{"compound": "polar Pca2₁ phase of ZrO2 with 3.12 cat.% Mg and compensating vacancies on 1.56% of O sites", "system": "(111) epitaxial film, +3% biaxial strain, alloy modeled by one Zr31MgO63 SQS", "method": "PBEsol", "remark": "not checked against measurements; the polar phase is strongly distorted", "cell length a [Å]": 5.281, "b-axis lattice parameter [Å]": 5.123, "c lattice parameter [Å]": 5.116}
{"compound": "HfF4(100) surface", "system": "reaction Hf* + 4 F* + 3 SiH4(g) → Hf vacancy + HfH3F(g) + 3 SiH3F(g) at a top Hf atom (originally bonded to 6 F), 1.52 nm² surface cell", "method": "r2SCAN+rVV10", "remark": "this method missed its lab check on which materials etch", "overall reaction energy, normalised to the number of atoms removed [eV]": 7.17}